DFT results

* InGaZnO4 (amorphous), O atom (bonded to 2 In, 1 Ga and 1 Zn; 3.98 Å from the defect) at interstitial H (charge -1; as H on metal; nearest metals In at 1.8 Å, In at 1.8 Å, Ga at 2.7 Å, Ga at 3.1 Å and In at 3.2 Å): DFT-r2SCAN (remark: such values missed their lab check; a learned potential made the glass; usually not the lowest form at this charge) nuclear quadrupole coupling constant C_Q of ¹⁷O 2.45 MHz, electric-field-gradient (EFG) asymmetry η 0.58